DFT results

optB88-vdW on rev-vdW-DF2 geometries gives an ordered monolayer of the alkyne C10H18 (R-C≡CH → RCC* + ½ H2, R = octyl) on pristine Mo(110) (3.58 × 10¹⁴ molecules/cm², 1 per cell) (remark: not checked against measurements; noisy by about 0.05 eV) a work function of the uncoated surface of 4.85 eV.